{"compound": "Fe2SiTi", "space_group": "Fm-3m, cubic", "method": "DFT (r2SCAN)", "compression modulus [GPa]": 251}